Rb3NiH6 (space group Fm-3m) by DFT (r2SCAN) → D(E) averaged from about 0.2 eV below to about 0.2 eV above EF 0.345 states/eV per atom, arithmetic mean of the Voigt and Reuss shear moduli 10.28 GPa, E_Hill 26.61 GPa, elastic constant C11 33.51 GPa, elastic constant C12 15.48 GPa, elastic constant C44 11.23 GPa
CuCoAgTi (space group Pmmm), in the TiRhCoCu lattice by BLYP → D(E) averaged from about 0.2 eV below to about 0.2 eV above EF 1.125 states/eV per atom, mean Fermi speed 1.962 10⁵ m/s, maximum spin magnetic moment on a single atom 0.000 μ_B
V2WC (space group Cmcm) by BLYP → D(E) averaged from about 0.2 eV below to about 0.2 eV above EF 0.497 states/eV per atom
TaAg (space group P4/mmm) by DFT-LDA → D(E) averaged from about 0.2 eV below to about 0.2 eV above EF 0.917 states/eV per atom, mean Fermi speed 5.279 10⁵ m/s
RuY (space group Pm-3m), uniaxial [111] strain of -2.25% by WC → D(E) averaged from about 0.2 eV below to about 0.2 eV above EF 0.866 states/eV per atom, mean Fermi speed 5.476 10⁵ m/s, strain energy Es 3.478 meV/atom, σ_uniaxial (tensile > 0) -2.850 GPa
kotulskite (PdTe) (space group P6_3/mmc) by HSE12 → D(E) averaged from about 0.2 eV below to about 0.2 eV above EF 0.329 states/eV per atom, mean Fermi speed 7.995 10⁵ m/s
YMg3Te4 (space group Cmmm) by DFT-LDA → D(E) averaged from about 0.2 eV below to about 0.2 eV above EF 0.361 states/eV per atom
AgCuCd4 (space group C2/m) by DFT (r2SCAN) → D(E) averaged from about 0.2 eV below to about 0.2 eV above EF 0.205 states/eV per atom
NbIrSi (space group Imma), on the lattice of NbNiSi by DFT (r2SCAN) → D(E) averaged from about 0.2 eV below to about 0.2 eV above EF 0.530 states/eV per atom
CoNi4 (space group R-3m) by PBEsol+SOC → D(E) averaged from about 0.2 eV below to about 0.2 eV above EF 1.354 states/eV per atom, maximum spin magnetic moment on a single atom 1.659 μ_B, maximum on-site orbital magnetic moment (absolute value) 0.070 μ_B
ScCaSb2 (space group I4/mmm), (001) in-plane biaxial strain of +3.6%, no out-of-plane cell relaxation by DFT (r2SCAN) → D(E) averaged from about 0.2 eV below to about 0.2 eV above EF 0.665 states/eV per atom, strain energy Es 20.43 meV/atom, mean in-plane stress (negative in compression) 2.861 GPa
Al4Ba (space group I4/mmm), (001) in-plane biaxial strain of +1.5%, no out-of-plane cell relaxation by PBEsol+D3 → D(E) averaged from about 0.2 eV below to about 0.2 eV above EF 0.289 states/eV per atom, strain energy Es 3.843 meV/atom, mean in-plane stress (negative in compression) 1.728 GPa
χ-Co3W, (0001)-plane biaxial strain: +1.2% by hybrid DFT (HSE06) → D(E) averaged from about 0.2 eV below to about 0.2 eV above EF 0.331 states/eV per atom, spin polarization near the Fermi level 6.68 %, maximum spin magnetic moment on a single atom 1.217 μ_B
Zn2Pd (space group C2/m), in the PdAu2 lattice by DFT (r2SCAN) → D(E) averaged from about 0.2 eV below to about 0.2 eV above EF 0.354 states/eV per atom
SbNO2H6 (space group Cmmm) by rev-vdW-DF2 → D(E) averaged from about 0.2 eV below to about 0.2 eV above EF 0.670 states/eV per atom
SnAu4K4Ge (space group C2) by hybrid DFT (HSE06) → D(E) averaged from about 0.2 eV below to about 0.2 eV above EF 0.185 states/eV per atom
Rh2Sr2GeSi (space group P4mm), (001) in-plane biaxial strain of -3%, no out-of-plane cell relaxation by hybrid DFT (HSE06) → D(E) averaged from about 0.2 eV below to about 0.2 eV above EF 0.374 states/eV per atom
GeSnC (space group P-3m1) by rSCAN → D(E) averaged from about 0.2 eV below to about 0.2 eV above EF 0.109 states/eV per atom
HfSe3 (space group Cmcm) by DFT-LDA → D(E) averaged from about 0.2 eV below to about 0.2 eV above EF 0.263 states/eV per atom
NaRuBi2O6 (space group R3) by DFT (PBEsol) → D(E) averaged from about 0.2 eV below to about 0.2 eV above EF 0.529 states/eV per atom
Al5AgNi2Co2 (space group P2/m), at a pressure of 2 GPa by optB88-vdW → D(E) averaged from about 0.2 eV below to about 0.2 eV above EF 0.490 states/eV per atom
Sn2Zn3RhLa3 (space group P-62m) by DFT (PBEsol) → D(E) averaged from about 0.2 eV below to about 0.2 eV above EF 0.380 states/eV per atom
Sn2NbSe6 (space group C2/m) by rVV10 → D(E) averaged from about 0.2 eV below to about 0.2 eV above EF 0.247 states/eV per atom
Cu2Pd3 (space group R-3m) by DFT-LDA → D(E) averaged from about 0.2 eV below to about 0.2 eV above EF 1.026 states/eV per atom
WTiN2 (space group P3m1), uniaxial [1-100] strain of +0.8% by LAK → D(E) averaged from about 0.2 eV below to about 0.2 eV above EF 0.572 states/eV per atom
LiNbPt2 (space group P4/mmm), -1% biaxial strain in the (001) plane by BEEF-vdW → D(E) averaged from about 0.2 eV below to about 0.2 eV above EF 0.649 states/eV per atom, mean in-plane stress (negative in compression) -2.247 GPa
MoZr2Ge6 (space group C222) by DFT (PBEsol) → D(E) averaged from about 0.2 eV below to about 0.2 eV above EF 0.283 states/eV per atom, arithmetic mean of the Voigt and Reuss shear moduli 103.1 GPa, E_Hill 248.1 GPa, Poisson's ratio from the Hill-averaged bulk and shear moduli 0.203, longitudinal wave speed cL in a polycrystal 5.909 km s⁻¹, isotropic aggregate VS 3.606 km s⁻¹
AlCoPtY3Mg3 (space group P-6) by DFT-LDA (remark: doubtful) → D(E) averaged from about 0.2 eV below to about 0.2 eV above EF 0.938 states/eV per atom
InPd4 (space group Imma) by HSE03 → D(E) averaged from about 0.2 eV below to about 0.2 eV above EF 0.462 states/eV per atom
Pt3TeS3Se2 (space group P3m1), (0001)-plane biaxial strain: -3% by DFT-LDA → D(E) averaged from about 0.2 eV below to about 0.2 eV above EF 0.163 states/eV per atom
Sn2Te3 (space group R-3m), (0001)-plane biaxial strain: -1.5% by MS-B86bl → D(E) averaged from about 0.2 eV below to about 0.2 eV above EF 0.450 states/eV per atom
LaCoIrAsP (space group C222) by hybrid DFT (HSE06) → D(E) averaged from about 0.2 eV below to about 0.2 eV above EF 0.320 states/eV per atom